Zr2Si (I4/mcm), dilute Ga solute | r2SCAN (remark: it replaces Si; with a chemical potential of -2.48 eV for the replaced atom) | heat of solution ΔH_sol from the pure element: -1.59 eV